1. LiPRa (Pnma): r2SCAN+rVV10 ⟨V_Bader⟩(Li) 4.0 Å^3, ⟨V_Bader⟩(Ra) 33.6 Å^3, ⟨V_Bader⟩(P) 44.6 Å^3